With DFT (LDA), we obtain for tetragonal Zr₂MoGe₂ (100) (space group P4/mbm) (10.2 Å film) an E_vac − EF of 4.20 eV. With DFT (r2SCAN), we obtain for orthorhombic Nb₃SiN (110) (space group Cmcm) (12.5 Å film) a surface energy of 2.46 J/m^2. With DFT-PBEsol, we obtain for monoclinic Pb₄Sn₄Se₂Te₅S (space group C2/m) a bulk elastic modulus of 49 GPa. With AM05+SOC, we obtain for monoclinic K₂Cr₃O₁₀ (space group P2₁/c) a computed widest DOS gap near the Fermi level EF of 1.953 eV and a computed occupied-unoccupied gap of 1.953 eV. With DFT-PBEsol, we obtain for the (001) surface of ScFe4Si2 (space group P42/mnm) (7.4 Å film) a magnetic moment of 0.83 μB/atom. With r2SCAN+D3(BJ), we obtain for tetragonal RbMgSb (100) (space group P4/nmm) (12.1 Å film) a valence band maximum below the vacuum level of 3.59 eV. Calculations on orthorhombic WSSe (space group Pnnm) with rev-vdW-DF2 yield a hole effective mass (harmonic mean over directions) of 0.806 m_0. Calculations on FeNi2GeO6 (space group R3) with PBEsol+DMFT yield a largest long-lived d-shell local moment in the paramagnetic state of 4.660 μ_B and a largest unscreened (instantaneous) d-shell local moment of 4.697 μ_B.